{"formula": "W/o-Hf0.5Zr0.5O2/W stack in short circuit ((001)-oriented Pca2_1 film, (110)-oriented metal)", "case": "8 cation planes thick, ordered alloy, bcc W strained to fit the film, abrupt single-domain model, polarization counted from cubic fluorite, with Al in place of all the outermost cations and 1/2 O removed for each outermost cation at its top interface, polarized toward the top interface, at the interface that the polarization points away from", "xc": "r2SCAN+rVV10", "remark": "not checked against measurements", "density of atomic contacts across the interface between film-side Hf and electrode-side W [per nm²]": 15.1, "smallest interatomic separation between film-side Hf and electrode-side W [Å]": 2.94, "average Hf–W contact length (Hf in the film, W in the electrode) [Å]": 3.51}
{"formula": "organosilicate glass (SiCOH) with two methyl groups to three Si (modelled as Si27C18O45H54)", "case": "reaction Si-O + H2 → Si-H + H-O of one molecule with one Si-O bond, mean over 3 typical bonds", "xc": "rev-vdW-DF2 on r2SCAN+rVV10 geometries", "remark": "the same calculation in r2SCAN+rVV10 missed its lab check on reaction energies; the glass is a bond-switching model", "energy of reaction from the separated gas molecule and glass, negative when energetically favored [eV]": 1.15}
{"formula": "tetragonal (P42/nmc) Hf0.5Zr0.5O2 with Y on 6.25% of the cation sites, Sc on 6.25% of the cation sites and compensating vacancies on 3.12% of the O sites", "case": "stress-free, one quasi-random Hf14Zr14Y2Sc2O62 cell", "xc": "r2SCAN", "remark": "the same calculation in r2SCAN+rVV10 missed its lab check; the tetragonal cell is distorted, and is tetragonal only on average", "average clamped static dielectric constant": 35.5, "smallest principal static relative permittivity, strain-clamped": 21.7, "middle eigenvalue of the static dielectric tensor at fixed strain": 37.3, "ε_max^S (static, largest principal value)": 47.5}
{"formula": "Me3Al on the unpassivated Rh(111) surface", "case": "coverage 1.01 per nm², intact", "xc": "rev-vdW-DF2", "shortest bond from adsorbate Al to surface Rh [Å]": 2.46}
{"formula": "Ru(CH3C(O)CHC(CH2)O)(acac)2 adsorbed on Ru(10-11)", "case": "acac: acetylacetonate", "xc": "rev-vdW-DF2", "remark": "this method missed its lab check; close to its periodic image, so may depend on the cell's size", "energy of formation from Ru(s), CH4(g), H2O(g) and H2(g) [eV]": 11.51}
{"formula": "amorphous oxide with a metal composition of In:Ga:Zn = 4:2:3", "case": "O atom (neighbours In at 2.14 Å (which has 4 O), In at 2.17 Å (6 O), In at 2.37 Å (6 O), In at 2.38 Å (7 O); 2.74 Å from the defect) at an O vacancy holding one H (charge +1; as H on metal; the missing O was bonded to 2 In and 2 Zn; nearest metals Zn at 1.8 Å, Zn at 1.9 Å, In at 2.0 Å, In at 2.6 Å and In at 3.7 Å)", "xc": "HSE06 on r2SCAN geometries", "remark": "such values missed their lab check; a learned potential made the glass", "¹⁷O C_Q [MHz]": 2.31, "quadrupole asymmetry parameter η": 0.63}
{"formula": "orthorhombic antipolar polymorph of HfO2 with Pbca symmetry", "case": "clamped to the polar phase's (011) plane at -2% biaxial strain, in its own lowest orientation", "xc": "r2SCAN+rVV10", "volume per cation site [Å^3]": 32.23, "(σxx + σyy)/2 with z along the plane normal, tensile positive [GPa]": -8.3}
{"formula": "aluminum nitride (AlN)", "case": "phosphorus dopant on a nitrogen site, charge +1, spin 1/2, about C3v symmetry, nucleus: N with 4 Al at 1.85 to 1.91 Å, 3.11 Å from the atom with the most spin, mean of 3 alike", "xc": "HSE06", "a_iso(¹⁴N) [MHz]": 6.76, "¹⁴N anisotropic hyperfine constant b (A∥ = a + 2b) [MHz]": 3.58, "¹⁴N nuclear quadrupole coupling constant [MHz]": -0.23, "η": 0.77, "∫(ρ↑ − ρ↓) dV over the atom's Voronoi cell [electrons]": 0.066, "integrated s spin density inside the atomic PAW sphere [electrons]": 0.003}
{"formula": "α-quartz silica", "sg": "P3221, no. 154", "case": "arsenic dopant on a silicon site, net spin 0 μB at charge +1 and 1 μB at charge 0", "xc": "DD-r2SCAN", "remark": "one charge is never the lowest (negative U); such barriers missed their lab check, and real ones can be far lower", "classical barrier for hole capture at charge state 0 (configuration-coordinate diagram) [eV]": 1.67, "nonradiative hole capture barrier in the Marcus approximation, charge state 0 before capture [eV]": 0.85}
{"formula": "isolated Rh⁰–Lu⁰ atom pair", "case": "lowest electronic state found, relative to the separate atoms", "xc": "scalar-relativistic PBE0", "remark": "not checked against measurements", "interaction energy at a separation of 0.8 Å [eV]": 607.4, "interaction energy at a separation of 0.9 Å [eV]": 354.1, "interaction energy at a separation of 1 Å [eV]": 209.1, "interaction energy at a separation of 1.1 Å [eV]": 124.8, "interaction energy at a separation of 1.2 Å [eV]": 74.44, "interaction energy at a separation of 1.3 Å [eV]": 43.59}
{"formula": "AlH2/Ir(111)", "xc": "rev-vdW-DF2", "remark": "a bond is so stretched that an adsorbate may be little more than its pieces", "adsorbate net charge from Bader charge analysis [e]": 1.21, "work function change upon adsorption at one adsorbate per 1.03 nm² [eV]": -0.19, "upper end of the adsorbate's harmonic vibrational spectrum [cm⁻¹]": 2011}
{"formula": "reaction AlH2(Me-amd)* → AlH(Me-amd)* + H* on Al-terminated θ-CuAl2(001)", "case": "Me-amd: N,N'-dimethylacetamidinate", "xc": "RPBE//rev-vdW-DF2", "remark": "this method puts whole depositions too far uphill", "reaction energy for separately adsorbed reactants and products [eV]": 0.16}
{"formula": "an adlayer of atomic O on Si-terminated C49-TiSi2(021) (axes a < c < b)", "case": "1.36 nm² cell", "xc": "rev-vdW-DF2", "remark": "lies above a mixture of thinner and denser layers in rev-vdW-DF2", "work function Φ at 5.9 nm⁻² [eV]": 5.39, "q_Bader per adsorbate (average, 5.9 nm⁻²) [e]": -1.45, "work function Φ at 7.4 nm⁻² [eV]": 5.36, "q_Bader per adsorbate (average, 7.4 nm⁻²) [e]": -1.48}
{"formula": "cyclo[CH2CH2CH2CHCH] adsorbed on Ni/Si-terminated NiSi(010) (axes b < a < c)", "xc": "RPBE//rev-vdW-DF2", "remark": "the same calculation in rev-vdW-DF2 missed its lab check", "adsorption energy E_ads (negative = bound) [eV]": -0.82, "E_form using CH4 gas and H2 gas as references [eV]": 4.55}
{"formula": "Si vacancy with added 2 H near the interface of SiO2 on 4H-SiC(11-20)", "case": "2.3 Å into the 4H-SiC from interface 1", "xc": "HISS", "remark": "one site in one model; the defect moves or rebonds away from this site; not checked against measurements", "binding energy of 2 H relative to free atoms (positive = bound), in charge state -1 before and after [eV]": 8.38}
{"formula": "amorphous Ga2O3", "case": "O atom (bonded to 3 Ga; 2.61 Å from the defect) at an O vacancy holding one H (charge -1; as H on metal; the missing O was bonded to 3 Ga; nearest metals Ga at 1.3 Å, Ga at 1.6 Å, Ga at 2.6 Å, Ga at 3.5 Å and Ga at 3.5 Å)", "xc": "LAK on r2SCAN geometries", "remark": "such values missed their lab check; a learned potential made the glass; metals trap two of the electrons, and in HSE06 such forms are almost never as stable as charge +1", "¹⁷O C_Q [MHz]": 6.01}
{"formula": "O-atom loss on electron ionization of gaseous SeO2(OH)2 (products: SeO(OH)2⁺ + O + 2 e⁻)", "xc": "PBE0-D3(BJ)//ωB97X-D3(BJ)", "remark": "not checked against measurements", "reaction threshold energy from thermochemistry at 0 K [eV]": 12.85}
{"formula": "S adsorbed on clean Mo(100), coverage 15.2 nm⁻²", "case": "reaction H2S(g) → S(surface) + H2(g), 0.79 nm² cell", "xc": "RPBE//r2SCAN+rVV10", "remark": "r2SCAN+rVV10 missed its lab check; a rebuilt layer, which a real surface needn't reach; r2SCAN+rVV10's magnetism here may be an artefact", "mean energy change of the reaction on going from zero to this coverage [eV]": -1.52}
{"formula": "hydrogen interstitial (H_i) in a-InGaZnO4 quenched at a rate of 3 K/ps", "case": "mean over sites", "xc": "HSE06", "remark": "a learned potential made the glass; not checked against measurements; the RPA puts such levels lower in energy", "depth of the (+1/-1) level below the conduction band edge with only the hydride included in charge state -1 [eV]": -0.94}
{"formula": "TiN(111) ending in a complete oxygen layer at the would-be nitrogen sites, with every third O atom bonded to H", "case": "reaction O-H* + Ru(EtCp)(NC4H4) → O-Ru(NC4H4)* + EtCpH (Ru(EtCp)(NC4H4) = (ethylcyclopentadienyl)(pyrrolyl)ruthenium), 0.93 nm² cell, gas at 10 Pa", "xc": "transition-state theory on r2SCAN+rVV10", "remark": "this method missed its lab check on sticking probabilities; the path was followed in a higher electronic state; with estimated vibrations", "log10(A / s⁻¹) for the reaction from the adsorbed state at 250 °C": 13.6, "log10[k(250 °C)/s⁻¹] for the adsorbed precursor state reacting": -10.0}
{"formula": "β-silicon nitride", "case": "germanium dopant on a silicon site, neutral, 1e20 defects/cm³, 300 K, relaxation-time approximation", "xc": "r2SCAN + T-matrix and Boltzmann transport", "remark": "this method missed its lab check; this method makes the pure crystal's conductivity far too high", "upper cutoff frequency for 50% of the cumulative phonon thermal conductivity [THz]": 3.2, "phonon MFP at 50% thermal conductivity accumulation [nm]": 400}
{"formula": "aqueous half-reaction [CrO2Cl(OH)] + 2 H2O + 3 H⁺ + 3 e⁻ ⇌ [CrCl(OH)2(H2O)3]", "xc": "ωB97M-V/SMD//B3LYP-D4 with no outer waters", "remark": "this method missed its lab check; the method's mean absolute error on like measurements is 0.49 V", "standard potential E° vs. SHE [V]": 1.52}
{"formula": "gaseous TaF3Cl", "case": "name: chlorotrifluorotantalum", "xc": "binary-encounter-Bethe (BEB) theory on Hartree-Fock orbitals with an ωB97M-V threshold", "remark": "not checked against measurements; Hartree-Fock's electronic state may differ from DFT's", "total ionisation cross section σ_ion for 10 eV electrons [Å²]": 0.0903, "total ionisation cross section σ_ion for 12 eV electrons [Å²]": 0.235, "total ionisation cross section σ_ion for 15 eV electrons [Å²]": 0.608, "total ionisation cross section σ_ion for 20 eV electrons [Å²]": 1.97, "total ionisation cross section σ_ion for 30 eV electrons [Å²]": 4.87, "total ionisation cross section σ_ion for 50 eV electrons [Å²]": 7.70}
{"formula": "aluminum with 3 N(CH3)2 ligands on the Al/Ir-terminated IrAl(110) surface", "xc": "rev-vdW-DF2", "vibrational zero-point energy change accompanying adsorption [eV]": 0.03, "adsorbate net charge from Bader charge analysis [e]": -0.15, "work function change upon adsorption at one adsorbate per 1.79 nm² [eV]": -0.68, "upper end of the adsorbate's harmonic vibrational spectrum [cm⁻¹]": 3000}